Simulation summary

At the r2SCAN+rVV10 level, the (110) face-centered cubic cobalt surface (7.5 Å film) (remark: doubtful: it includes the strain energy of another functional's geometry) shows a surface energy of 3.08 J m-2. Experimentally, Co (Fm-3m) has a mean surface energy of 2.282 J/m² (high temperature, near melting point).